{"compound": "CdZn2S2Se", "space_group": "P3m1", "method": "evGW0@r2SCAN", "calculated minimum direct energy gap [eV]": 2.553}